Simulation summary

Formula  System  Method  Remark  Result
freestanding (111)-oriented monoclinic ZrO2 (P21/c) thin film with a thickness of 5 cation layers  after adsorption of 1 HF per 49 Å² on each of the two surfaces  r2SCAN+rVV10  not checked against measurements; sensitive to the arrangement of H; the k-mesh can miss a band edge  IP (average of both sides) 7.60 eV; EA (average of both surfaces) 3.31 eV; computed bandgap energy (counting any surface states) 4.3 eV
freestanding (010)-oriented monoclinic Hf0.5Zr0.5O2 (P21/c) thin film with a thickness of 6 cation layers  alternating Hf/Zr layers, coverage of 1 HF per 27 Å² surface cell on each side  HSE06 on r2SCAN+rVV10 geometries  this method missed its lab check; sensitive to the arrangement of H; the k-mesh can miss a band edge  bulk-referenced ionization potential (average of the two surfaces) 8.59 eV
freestanding (001)-oriented monoclinic HfO2 (P21/c) thin film with a thickness of 6 cation layers  after adsorption of 2 NH3 per 26 Å² on each of the two surfaces  r2SCAN+rVV10  the same calculation in HSE06 missed its lab check; sensitive to the arrangement of H; the k-mesh can miss a band edge  bulk-referenced ionization potential (average of the two surfaces) 4.55 eV